Relaxed structures from a DFT study of the reaction Ga-N-H* + TaCl5 → Ga-N-TaCl4* + HCl (next cycle's ligand exchange; following N-H* + GaMe3 → N-GaMe2* + CH4 and then N-GaMe2* + NH3 → N-GaMe(NH2)* + CH4 and then N-GaMe(NH2)* + NH3 → N-Ga(NH2)2* + CH4; the grafted Ga is bonded to one N and one NH2 of the surface) on β-Si3N4(0001) with 6.0 NH2 and 6.0 NH per nm²

They can include metastable forms, forms that only their symmetry keeps from distorting, and reference structures, such as a clean host or a free molecule. Many lattices were held, and may come from another functional. Learned potentials proposed many of the starting structures, and made any amorphous part.

A slab (5 Cl, 1 Ga, 48 H, 71 N, 45 Si and 1 Ta atoms), relaxed in r2SCAN+rVV10 with the first 60 atoms held:
171
Lattice="13.1581 0 0 -6.5791 11.3953 0 0 0 27.5" pbc="T T F"
H 10.907 0.976 6
H 6.859 1.361 6
H 1.971 1.461 6
H 4.328 4.775 6
H 0.28 5.159 6
H 8.55 5.26 6
H -2.251 8.573 6
H 6.859 8.958 6
H 1.971 9.058 6
H 4.546 1.866 6.36
H -0.657 2.727 6.36
H 9.268 3.005 6.359
H -2.033 5.664 6.36
H 5.922 6.525 6.36
H 2.69 6.803 6.359
H 4.546 9.463 6.36
H -0.657 10.323 6.36
H -3.89 10.602 6.359
N 8.772 0 7.197
Si 10.487 0.212 7.197
Si 7.731 1.378 7.197
Si 1.52 2.207 7.197
N -0.203 2.392 7.197
N 4.609 2.426 7.197
N 8.752 2.779 7.197
N 2.193 3.798 7.197
Si 3.908 4.011 7.197
Si 1.152 5.177 7.197
Si 8.099 6.006 7.197
N -1.97 6.225 7.197
N 6.376 6.19 7.197
N 2.173 6.577 7.197
N -4.386 7.597 7.197
Si -2.672 7.809 7.197
Si 7.731 8.975 7.197
Si 1.52 9.804 7.197
N -0.203 9.989 7.197
N 4.609 10.023 7.197
N -4.406 10.375 7.197
N 4.386 0 8.649
N 10.985 1.02 8.649
N 1.97 1.372 8.649
N 6.782 1.406 8.649
Si 5.059 1.591 8.649
Si -1.152 2.42 8.649
Si 9.251 3.586 8.649
N -2.193 3.798 8.649
N 4.406 4.818 8.649
N 0.203 5.205 8.649
N 8.549 5.171 8.649
Si -1.52 5.39 8.649
Si 5.427 6.218 8.649
Si 2.672 7.384 8.649
N 4.386 7.597 8.649
N -2.173 8.617 8.649
N 1.97 8.969 8.649
N 6.782 9.003 8.649
Si 5.059 9.188 8.649
Si -1.152 10.017 8.649
Si -3.908 11.183 8.649
Si 10.503 0.192 10.103
Si 7.745 1.39 10.095
Si 1.503 2.209 10.1
N -0.221 2.395 10.094
N 4.618 2.417 10.086
N 8.763 2.791 10.092
N 2.192 3.8 10.126
Si 3.912 4 10.1
Si 1.157 5.187 10.101
Si 8.085 6.014 10.099
N -1.965 6.21 10.093
N 6.356 6.193 10.102
N 2.183 6.59 10.097
N -4.391 7.604 10.122
Si -2.67 7.797 10.101
Si 7.726 8.992 10.116
Si 1.509 9.808 10.089
N -0.212 9.982 10.091
N 4.619 9.999 10.119
N -4.403 10.39 10.087
N 2.199 11.394 10.126
N 1.952 1.377 11.55
N 6.801 1.422 11.542
Si 5.083 1.572 11.529
Si 9.243 3.614 11.546
N 8.538 5.185 11.546
N 1.957 8.973 11.549
Si -1.164 9.99 11.547
Si -3.896 11.207 11.532
N 10.994 0.999 11.554
Si -1.167 2.41 11.555
N 10.962 3.801 11.649
N 4.403 4.8 11.562
N 0.216 5.225 11.555
Si -1.507 5.39 11.556
Si 5.42 6.204 11.569
Si 2.675 7.396 11.552
N -2.156 8.586 11.553
N 6.8 9.031 11.59
Si 5.076 9.203 11.623
N -2.177 11.386 11.607
N 4.388 7.597 11.679
N -0.161 2.435 12.937
N 4.542 2.409 12.902
N 8.724 2.755 12.927
N 6.424 6.192 12.948
N -2.002 6.252 12.944
N -0.163 10.01 12.941
N -4.349 10.34 12.909
Si 10.483 0.224 13.022
Si 7.707 1.388 13.015
Si 1.533 2.199 13.019
Si 3.892 3.974 12.997
Si 1.139 5.158 13.019
Si 8.12 6.01 13.016
N 2.171 6.534 12.952
Si -2.676 7.821 13.024
Si 7.784 8.991 13.042
Si 1.526 9.861 12.955
N 4.529 10.027 13.026
N -4.378 7.59 13.135
N 8.767 0.027 13.161
N 2.187 3.796 13.165
H 4.136 1.778 13.594
H 9.438 2.806 13.646
H -0.458 3.17 13.584
H -2.424 5.621 13.628
H 2.941 6.44 13.611
H -3.602 10.311 13.604
H -0.504 10.699 13.615
H 6.011 6.674 13.751
N 6.698 1.295 14.399
N 2.092 1.374 14.425
N 0.146 5.084 14.425
N 8.682 5.198 14.434
H 1.746 8.028 14.433
N -2.273 8.723 14.43
N 2.049 9.005 14.434
H 1.835 0.402 14.537
N 10.924 1.086 14.455
H 11.789 1.607 14.481
H 6.003 2.014 14.54
N 4.382 4.741 14.464
H 8.297 4.286 14.637
H 5.381 4.795 14.627
H -0.538 5.817 14.559
Ga 4.07 9.062 14.615
N 7.069 9.193 14.579
H 6.554 10.062 14.65
H -1.314 8.914 14.671
H 4.396 6.573 14.912
H 6.527 8.427 14.982
H 10.215 1.453 15.074
N 4.783 7.46 15.238
H -2.852 8.564 15.243
H 7.148 1.026 15.265
H 1.971 1.879 15.294
H 3.919 4.354 15.279
H 0.639 4.881 15.286
H 8.677 5.781 15.263
H 1.67 9.462 15.267
H 4.518 11.129 15.794
N 4.487 10.176 16.198
H 4.676 7.45 16.25
H 5.46 9.939 16.395
Cl 8.502 0.138 17.014
Cl 2.258 8.326 17.616
Ta 3.55 10.231 18.171
Cl 11.439 0.748 18.484
Cl 5.276 8.82 18.824
Cl 2.554 10.463 20.233

A slab (5 Cl, 1 Ga, 48 H, 71 N, 45 Si and 1 Ta atoms), relaxed in r2SCAN+rVV10 with the first 60 atoms held:
171
Lattice="13.1581 0 0 -6.5791 11.3953 0 0 0 27.5" pbc="T T F"
H 10.907 0.976 6
H 6.859 1.361 6
H 1.971 1.461 6
H 4.328 4.775 6
H 0.28 5.159 6
H 8.55 5.26 6
H -2.251 8.573 6
H 6.859 8.958 6
H 1.971 9.058 6
H 4.546 1.866 6.36
H -0.657 2.727 6.36
H 9.268 3.005 6.359
H -2.033 5.664 6.36
H 5.922 6.525 6.36
H 2.69 6.803 6.359
H 4.546 9.463 6.36
H -0.657 10.323 6.36
H -3.89 10.602 6.359
N 8.772 0 7.197
Si 10.487 0.212 7.197
Si 7.731 1.378 7.197
Si 1.52 2.207 7.197
N -0.203 2.392 7.197
N 4.609 2.426 7.197
N 8.752 2.779 7.197
N 2.193 3.798 7.197
Si 3.908 4.011 7.197
Si 1.152 5.177 7.197
Si 8.099 6.006 7.197
N -1.97 6.225 7.197
N 6.376 6.19 7.197
N 2.173 6.577 7.197
N -4.386 7.597 7.197
Si -2.672 7.809 7.197
Si 7.731 8.975 7.197
Si 1.52 9.804 7.197
N -0.203 9.989 7.197
N 4.609 10.023 7.197
N -4.406 10.375 7.197
N 4.386 0 8.649
N 10.985 1.02 8.649
N 1.97 1.372 8.649
N 6.782 1.406 8.649
Si 5.059 1.591 8.649
Si -1.152 2.42 8.649
Si 9.251 3.586 8.649
N -2.193 3.798 8.649
N 4.406 4.818 8.649
N 0.203 5.205 8.649
N 8.549 5.171 8.649
Si -1.52 5.39 8.649
Si 5.427 6.218 8.649
Si 2.672 7.384 8.649
N 4.386 7.597 8.649
N -2.173 8.617 8.649
N 1.97 8.969 8.649
N 6.782 9.003 8.649
Si 5.059 9.188 8.649
Si -1.152 10.017 8.649
Si -3.908 11.183 8.649
N 8.775 0.003 10.121
Si 10.496 0.203 10.103
Si 7.742 1.39 10.096
Si 1.504 2.209 10.101
N -0.22 2.395 10.094
N 4.612 2.411 10.085
N 8.761 2.795 10.093
N 2.194 3.799 10.128
Si 3.913 3.998 10.103
Si 1.16 5.19 10.105
Si 8.087 6.011 10.098
N -1.958 6.21 10.097
N 6.361 6.192 10.099
N 2.183 6.594 10.104
N -4.386 7.601 10.125
Si -2.664 7.794 10.1
Si 7.733 8.985 10.097
Si 1.511 9.808 10.102
N -0.215 9.981 10.09
N 4.615 10.009 10.102
N -4.411 10.39 10.093
N 6.791 1.421 11.542
Si 5.071 1.559 11.526
Si 9.252 3.613 11.544
N 8.55 5.19 11.547
Si -1.166 9.995 11.545
N 10.991 1.005 11.555
N 1.946 1.377 11.555
Si -1.16 2.407 11.559
N 4.415 4.792 11.565
N 0.227 5.22 11.563
Si -1.492 5.388 11.561
Si 5.412 6.206 11.558
Si 2.667 7.407 11.569
N -2.167 8.59 11.555
N 1.966 8.99 11.564
N 6.786 9.002 11.553
Si 5.058 9.202 11.582
Si -3.922 11.2 11.552
N -2.203 11.375 11.619
N -2.188 3.801 11.654
N 4.388 7.598 11.657
N -0.146 2.446 12.94
N 4.54 2.394 12.896
N 8.724 2.76 12.927
N 6.437 6.203 12.926
N -2.005 6.252 12.944
N -0.163 10.035 12.92
N -4.417 10.324 12.941
Si 10.487 0.207 13.022
Si 7.715 1.38 13.006
Si 1.55 2.224 13.019
Si 3.918 3.971 13.01
Si 1.163 5.185 13.032
Si 8.128 5.998 13.018
N 2.163 6.561 12.96
Si -2.669 7.822 13.024
Si 7.742 8.945 12.979
Si 1.532 9.844 13.008
N 4.572 10.035 12.986
N 8.774 0.035 13.149
N 2.21 3.817 13.178
N -4.38 7.59 13.171
H 4.115 1.771 13.585
H 9.456 2.787 13.629
H -0.45 3.18 13.585
H -2.394 5.618 13.642
H -3.649 10.264 13.614
H -0.513 10.706 13.605
H 5.972 6.505 13.774
H 2.78 6.712 13.769
N 6.724 1.299 14.415
N 2.14 1.402 14.413
H 11.864 1.531 14.446
N 0.159 5.087 14.435
N 8.657 5.188 14.446
N -2.257 8.74 14.421
N 10.976 1.044 14.457
H 5.993 1.984 14.541
N 4.528 4.639 14.482
N 6.767 9.023 14.475
N 2.013 9.132 14.51
H 1.837 0.451 14.565
H 8.309 4.256 14.622
H -0.49 5.847 14.589
H -1.283 8.957 14.582
Ga 4.659 9.006 14.583
H 5.509 4.466 14.666
H 1.84 8.152 14.693
H 4.478 6.448 14.843
H 6.936 9.932 14.914
H 10.299 1.505 15.048
N 4.115 7.338 15.18
H 7.104 8.351 15.164
H 7.194 1.083 15.285
H 2.065 1.928 15.275
H 3.977 4.408 15.299
H 0.657 4.86 15.287
H 8.657 5.748 15.29
H -2.729 8.483 15.278
H 1.649 9.681 15.283
H 4.617 11.081 15.789
H 4.187 7.317 16.194
N 4.509 10.137 16.204
H 3.515 10.064 16.413
Cl -5.954 11.249 17.012
Cl 6.646 8.051 17.57
Ta 5.495 10.049 18.14
Cl 10.916 0.648 18.561
Cl 3.662 8.744 18.754
Cl 6.489 10.141 20.218

A slab (5 Cl, 1 Ga, 48 H, 71 N, 45 Si and 1 Ta atoms), relaxed in r2SCAN+rVV10 with the first 60 atoms held:
171
Lattice="13.1581 0 0 -6.5791 11.3953 0 0 0 27.5" pbc="T T F"
H 10.907 0.976 6
H 6.859 1.361 6
H 1.971 1.461 6
H 4.328 4.775 6
H 0.28 5.159 6
H 8.55 5.26 6
H -2.251 8.573 6
H 6.859 8.958 6
H 1.971 9.058 6
H 4.546 1.866 6.36
H -0.657 2.727 6.36
H 9.268 3.005 6.359
H -2.033 5.664 6.36
H 5.922 6.525 6.36
H 2.69 6.803 6.359
H 4.546 9.463 6.36
H -0.657 10.323 6.36
H -3.89 10.602 6.359
N 8.772 0 7.197
Si 10.487 0.212 7.197
Si 7.731 1.378 7.197
Si 1.52 2.207 7.197
N -0.203 2.392 7.197
N 4.609 2.426 7.197
N 8.752 2.779 7.197
N 2.193 3.798 7.197
Si 3.908 4.011 7.197
Si 1.152 5.177 7.197
Si 8.099 6.006 7.197
N -1.97 6.225 7.197
N 6.376 6.19 7.197
N 2.173 6.577 7.197
N -4.386 7.597 7.197
Si -2.672 7.809 7.197
Si 7.731 8.975 7.197
Si 1.52 9.804 7.197
N -0.203 9.989 7.197
N 4.609 10.023 7.197
N -4.406 10.375 7.197
N 4.386 0 8.649
N 10.985 1.02 8.649
N 1.97 1.372 8.649
N 6.782 1.406 8.649
Si 5.059 1.591 8.649
Si -1.152 2.42 8.649
Si 9.251 3.586 8.649
N -2.193 3.798 8.649
N 4.406 4.818 8.649
N 0.203 5.205 8.649
N 8.549 5.171 8.649
Si -1.52 5.39 8.649
Si 5.427 6.218 8.649
Si 2.672 7.384 8.649
N 4.386 7.597 8.649
N -2.173 8.617 8.649
N 1.97 8.969 8.649
N 6.782 9.003 8.649
Si 5.059 9.188 8.649
Si -1.152 10.017 8.649
Si -3.908 11.183 8.649
Si 10.503 0.192 10.104
Si 7.746 1.389 10.095
Si 1.503 2.209 10.099
N -0.222 2.394 10.095
N 4.619 2.418 10.086
N 8.764 2.791 10.092
N 2.192 3.8 10.125
Si 3.912 4 10.1
Si 1.157 5.187 10.101
Si 8.085 6.015 10.099
N -1.965 6.211 10.093
N 6.356 6.192 10.102
N 2.182 6.59 10.096
N -4.392 7.605 10.122
Si -2.67 7.797 10.101
Si 7.726 8.992 10.117
Si 1.509 9.808 10.089
N -0.212 9.982 10.091
N 4.619 9.998 10.12
N -4.403 10.39 10.087
N 2.199 11.393 10.126
N 1.953 1.378 11.547
N 6.802 1.42 11.542
Si 5.085 1.573 11.529
Si 9.244 3.616 11.545
N 8.541 5.187 11.546
N 1.956 8.972 11.547
Si -1.165 9.991 11.547
Si -3.895 11.208 11.53
N 10.992 0.998 11.557
Si -1.167 2.407 11.557
N 4.402 4.799 11.562
N 0.215 5.223 11.554
Si -1.507 5.39 11.557
Si 5.42 6.203 11.569
Si 2.674 7.395 11.551
N -2.157 8.587 11.553
N 6.8 9.032 11.592
Si 5.076 9.202 11.624
N -2.176 11.388 11.606
N -2.195 3.8 11.651
N 4.387 7.596 11.679
N -0.16 2.427 12.939
N 4.547 2.411 12.903
N 8.721 2.757 12.925
N 6.425 6.191 12.946
N -2.002 6.254 12.944
N 2.169 6.53 12.95
N -0.164 10.011 12.94
N -4.349 10.343 12.908
Si 10.482 0.221 13.026
Si 7.708 1.388 13.016
Si 1.535 2.196 13.017
Si 3.891 3.973 12.997
Si 1.138 5.154 13.018
Si 8.12 6.013 13.015
Si -2.678 7.824 13.025
Si 7.783 8.997 13.045
Si 1.525 9.859 12.954
N 4.529 10.025 13.029
N -4.38 7.593 13.138
N 8.766 0.026 13.163
N 2.186 3.794 13.164
H 4.14 1.778 13.594
H -0.458 3.161 13.587
H -2.416 5.624 13.632
H 2.939 6.437 13.61
H -3.606 10.32 13.606
H -0.505 10.699 13.615
H 9.414 2.844 13.66
H 6.014 6.676 13.749
N 6.707 1.303 14.405
N 2.103 1.376 14.421
N 0.144 5.076 14.424
N 8.676 5.2 14.438
H 1.741 8.015 14.413
N -2.274 8.725 14.431
N 2.046 8.991 14.424
N 10.929 1.063 14.47
H 11.804 1.57 14.483
N 4.377 4.742 14.465
H 1.835 0.411 14.561
H 6.012 2.02 14.553
H 5.374 4.794 14.637
H -0.53 5.815 14.574
Ga 4.064 9.055 14.613
N 7.072 9.207 14.585
H 8.265 4.301 14.651
H -1.315 8.92 14.672
H 6.549 10.073 14.653
H 4.411 6.575 14.886
H 10.22 1.503 15.04
H 6.532 8.439 14.984
N 4.81 7.457 15.21
H -2.855 8.572 15.244
H 7.15 1.012 15.267
H 2.032 1.901 15.283
H 3.897 4.388 15.284
H 0.629 4.843 15.281
H 8.672 5.792 15.26
H 1.663 9.444 15.258
H 4.406 11.109 15.863
H 4.716 7.434 16.224
N 4.411 10.144 16.233
H 5.392 9.95 16.44
Cl 1.709 11.248 17.027
Cl 2.302 8.058 17.529
Ta 3.414 10.045 18.183
Cl 11.112 0.651 18.62
Cl 5.239 8.76 18.827
Cl 2.352 10.1 20.224

A slab (1 Ga, 48 H, 71 N and 45 Si atoms), relaxed in r2SCAN+rVV10 with the first 60 atoms held:
165
Lattice="13.1581 0 0 -6.5791 11.3953 0 0 0 27.5" pbc="T T F"
H 10.907 0.976 6
H 6.859 1.361 6
H 1.971 1.461 6
H 4.328 4.775 6
H 0.28 5.159 6
H 8.55 5.26 6
H -2.251 8.573 6
H 6.859 8.958 6
H 1.971 9.058 6
H 4.546 1.866 6.36
H -0.657 2.727 6.36
H 9.268 3.005 6.359
H -2.033 5.664 6.36
H 5.922 6.525 6.36
H 2.69 6.803 6.359
H 4.546 9.463 6.36
H -0.657 10.323 6.36
H -3.89 10.602 6.359
N 8.772 0 7.197
Si 10.487 0.212 7.197
Si 7.731 1.378 7.197
Si 1.52 2.207 7.197
N -0.203 2.392 7.197
N 4.609 2.426 7.197
N 8.752 2.779 7.197
N 2.193 3.798 7.197
Si 3.908 4.011 7.197
Si 1.152 5.177 7.197
Si 8.099 6.006 7.197
N -1.97 6.225 7.197
N 6.376 6.19 7.197
N 2.173 6.577 7.197
N -4.386 7.597 7.197
Si -2.672 7.809 7.197
Si 7.731 8.975 7.197
Si 1.52 9.804 7.197
N -0.203 9.989 7.197
N 4.609 10.023 7.197
N -4.406 10.375 7.197
N 4.386 0 8.649
N 10.985 1.02 8.649
N 1.97 1.372 8.649
N 6.782 1.406 8.649
Si 5.059 1.591 8.649
Si -1.152 2.42 8.649
Si 9.251 3.586 8.649
N -2.193 3.798 8.649
N 4.406 4.818 8.649
N 0.203 5.205 8.649
N 8.549 5.171 8.649
Si -1.52 5.39 8.649
Si 5.427 6.218 8.649
Si 2.672 7.384 8.649
N 4.386 7.597 8.649
N -2.173 8.617 8.649
N 1.97 8.969 8.649
N 6.782 9.003 8.649
Si 5.059 9.188 8.649
Si -1.152 10.017 8.649
Si -3.908 11.183 8.649
N 8.775 0 10.12
Si 10.499 0.194 10.1
Si 7.745 1.392 10.096
Si 1.505 2.209 10.099
N -0.217 2.399 10.091
N 4.616 2.413 10.088
N 8.758 2.798 10.095
N 2.193 3.8 10.13
Si 3.914 3.998 10.1
Si 1.158 5.188 10.101
Si 8.084 6.009 10.103
N -1.964 6.212 10.094
N 6.358 6.193 10.1
N 2.183 6.588 10.096
N 8.767 7.602 10.135
Si -2.669 7.797 10.101
Si 7.726 8.99 10.11
Si 1.51 9.808 10.091
N -0.214 9.98 10.092
N 4.617 10.001 10.114
N -4.403 10.388 10.09
N 10.991 1.007 11.54
N 1.957 1.376 11.549
N 6.798 1.419 11.544
Si 5.083 1.569 11.533
Si -1.167 2.41 11.549
N 1.959 8.972 11.545
Si -3.899 11.203 11.538
Si 9.242 3.609 11.559
N -2.195 3.802 11.644
N 4.412 4.795 11.56
N 0.217 5.227 11.557
N 8.526 5.184 11.561
Si -1.506 5.387 11.556
Si 5.414 6.208 11.562
Si 2.673 7.398 11.552
N -2.165 8.591 11.558
N 6.791 9.026 11.579
Si 5.06 9.206 11.621
Si -1.157 9.992 11.552
N -2.181 11.382 11.621
N 4.386 7.597 11.663
N -0.15 2.434 12.923
N 4.552 2.409 12.908
N 8.743 2.748 12.944
N -2.023 6.248 12.941
N 6.415 6.218 12.948
N 2.172 6.532 12.946
N -0.151 10.012 12.94
N -4.367 10.332 12.923
Si 10.499 0.226 13.012
Si 7.725 1.381 13.008
Si 1.539 2.209 13.01
Si 3.905 3.978 13.001
Si 1.145 5.159 13.019
Si 8.109 6.011 13.028
Si -2.685 7.82 13.022
Si 7.751 8.986 13.017
Si 1.547 9.848 12.968
N 4.55 10.036 13.02
N 8.778 0.022 13.139
N 2.199 3.8 13.175
N 8.765 7.601 13.189
H 4.143 1.78 13.599
H 9.525 2.638 13.6
H -0.484 3.122 13.6
H -2.451 5.611 13.615
H 2.927 6.48 13.626
H -3.602 10.274 13.597
H -0.476 10.72 13.603
H 5.995 6.762 13.702
N 10.867 1.23 14.369
N 6.725 1.272 14.415
N 2.104 1.381 14.417
N 4.422 4.753 14.45
N 0.143 5.085 14.42
N 8.673 5.187 14.432
N -2.245 8.732 14.422
N 2.095 9.02 14.429
H 1.847 0.41 14.532
H 11.841 1.474 14.49
H -0.539 5.822 14.544
H 1.798 8.05 14.501
H -1.266 8.951 14.548
N 6.829 9.1 14.492
H 6.044 2.006 14.556
H 8.428 4.214 14.558
H 5.423 4.821 14.589
Ga 4.214 9.134 14.7
H 6.602 10.057 14.738
H 4.27 6.589 14.995
H 10.488 0.824 15.223
H 7.241 1.084 15.265
H 2.019 1.897 15.283
H 3.964 4.413 15.286
H 0.631 4.882 15.283
H 8.658 5.707 15.298
H -2.672 8.421 15.284
H 7.295 8.665 15.28
H 1.798 9.528 15.261
N 4.331 7.46 15.517
H 5.195 7.402 16.048
N 4.197 10.335 16.185
H 5.019 10.918 16.303
H 4.141 9.764 17.025

A slab (4 Cl, 1 Ga, 47 H, 71 N, 45 Si and 1 Ta atoms), relaxed in r2SCAN+rVV10 with the first 60 atoms held:
169
Lattice="13.1581 0 0 -6.5791 11.3953 0 0 0 27.5" pbc="T T F"
H 10.907 0.976 6
H 6.859 1.361 6
H 1.971 1.461 6
H 4.328 4.775 6
H 0.28 5.159 6
H 8.55 5.26 6
H -2.251 8.573 6
H 6.859 8.958 6
H 1.971 9.058 6
H 4.546 1.866 6.36
H -0.657 2.727 6.36
H 9.268 3.005 6.359
H -2.033 5.664 6.36
H 5.922 6.525 6.36
H 2.69 6.803 6.359
H 4.546 9.463 6.36
H -0.657 10.323 6.36
H -3.89 10.602 6.359
N 8.772 0 7.197
Si 10.487 0.212 7.197
Si 7.731 1.378 7.197
Si 1.52 2.207 7.197
N -0.203 2.392 7.197
N 4.609 2.426 7.197
N 8.752 2.779 7.197
N 2.193 3.798 7.197
Si 3.908 4.011 7.197
Si 1.152 5.177 7.197
Si 8.099 6.006 7.197
N -1.97 6.225 7.197
N 6.376 6.19 7.197
N 2.173 6.577 7.197
N -4.386 7.597 7.197
Si -2.672 7.809 7.197
Si 7.731 8.975 7.197
Si 1.52 9.804 7.197
N -0.203 9.989 7.197
N 4.609 10.023 7.197
N -4.406 10.375 7.197
N 4.386 0 8.649
N 10.985 1.02 8.649
N 1.97 1.372 8.649
N 6.782 1.406 8.649
Si 5.059 1.591 8.649
Si -1.152 2.42 8.649
Si 9.251 3.586 8.649
N -2.193 3.798 8.649
N 4.406 4.818 8.649
N 0.203 5.205 8.649
N 8.549 5.171 8.649
Si -1.52 5.39 8.649
Si 5.427 6.218 8.649
Si 2.672 7.384 8.649
N 4.386 7.597 8.649
N -2.173 8.617 8.649
N 1.97 8.969 8.649
N 6.782 9.003 8.649
Si 5.059 9.188 8.649
Si -1.152 10.017 8.649
Si -3.908 11.183 8.649
N 8.771 0.002 10.124
Si 10.492 0.205 10.098
Si 7.741 1.394 10.099
Si 1.505 2.206 10.102
N -0.218 2.396 10.093
N 4.614 2.408 10.09
N 8.757 2.798 10.096
N 2.192 3.797 10.13
Si 3.912 3.996 10.1
Si 1.156 5.186 10.105
Si 8.086 6.008 10.105
N -1.96 6.213 10.096
N 6.359 6.192 10.101
N 2.182 6.588 10.095
N -4.387 7.599 10.128
Si -2.665 7.797 10.104
Si 7.735 8.986 10.098
Si 1.508 9.808 10.093
N -0.217 9.978 10.097
N 4.611 10.011 10.094
N -4.401 10.388 10.093
N 10.98 1.021 11.541
N 6.795 1.417 11.548
Si 5.077 1.562 11.537
N 1.968 8.977 11.544
N 6.785 9.012 11.549
N 1.952 1.371 11.555
Si -1.165 2.416 11.553
Si 9.244 3.611 11.559
N -2.194 3.806 11.648
N 4.409 4.795 11.559
N 0.217 5.226 11.562
N 8.531 5.185 11.562
Si -1.505 5.392 11.563
Si 5.414 6.205 11.561
Si 2.67 7.398 11.551
N -2.17 8.589 11.564
Si 5.061 9.205 11.569
Si -1.153 9.984 11.564
Si -3.909 11.195 11.553
N -2.186 11.372 11.64
N 4.386 7.599 11.661
N -0.155 2.424 12.933
N 4.545 2.407 12.907
N 8.74 2.748 12.942
N 6.418 6.208 12.942
N -2.026 6.251 12.946
N 2.174 6.531 12.942
N -0.136 9.994 12.949
N 4.553 10.057 12.946
N -4.405 10.324 12.94
Si 10.49 0.232 13.005
Si 7.718 1.382 13.016
Si 1.537 2.209 13.019
Si 3.9 3.976 12.998
Si 1.143 5.163 13.03
Si 8.112 6.001 13.037
Si -2.692 7.821 13.031
Si 7.725 8.962 12.992
Si 1.566 9.84 12.982
N 8.778 0.029 13.158
N 2.196 3.802 13.172
N 8.753 7.6 13.178
H 4.127 1.78 13.596
H 9.503 2.687 13.62
H -0.491 3.104 13.618
H -2.425 5.618 13.641
H -3.629 10.236 13.602
H -0.472 10.686 13.624
H 2.898 6.532 13.657
H 5.98 6.635 13.755
N 10.912 1.155 14.401
N 6.713 1.28 14.415
N 2.115 1.393 14.422
N 0.155 5.091 14.437
N -2.276 8.739 14.429
N 2.186 9.032 14.422
N 6.713 9.108 14.441
H 6.014 1.997 14.549
N 4.447 4.714 14.464
N 8.657 5.197 14.456
H 1.895 8.063 14.527
Ga 4.456 9.049 14.535
H 1.9 0.416 14.553
H 11.883 1.39 14.552
H 8.377 4.236 14.592
H 5.45 4.675 14.616
H -0.511 5.84 14.579
H -1.3 8.935 14.598
H 6.774 10.079 14.743
H 4.379 6.389 14.95
H 7.05 8.535 15.22
H 10.453 0.891 15.262
H 7.199 1.081 15.28
H 2.08 1.912 15.289
H 3.981 4.352 15.291
H 0.656 4.896 15.295
H 8.56 5.733 15.311
H -2.744 8.452 15.281
H 1.881 9.51 15.268
N 4.443 7.347 15.356
N 4.512 9.698 16.389
H 5.333 10.204 16.71
H 3.717 10.196 16.778
Ta 4.492 7.578 17.263
Cl 6.915 7.555 17.293
Cl 2.127 7.827 17.477
Cl 4.392 5.328 17.829
Cl 4.68 8.818 19.291
